Q: What does DFT-HSE06 give for Cu substituting for Ir (site 2 of 5) in Ru9Ir5 in P3m1 (20% Cu)?
A: The density of states within about 0.4 eV of the Fermi energy is 0.658 states/eV per atom.